formula  space group  case  functional  result
Sc2STe2  R-3m  -  TM  density of states within about 0.2 eV of the Fermi level 0.088 states/eV per atom
Fe2Ni7  P-62m  +2.4% biaxial strain in the (10-10) plane  DFT-r2SCAN  density of states within about 0.2 eV of the Fermi level 0.850 states/eV per atom; spin polarisation near the Fermi level -66.65 %; largest spin moment on one atom 3.014 μB; energy relative to the unstrained cell 12.58 meV/atom; mean in-plane stress, positive in tension 7.368 GPa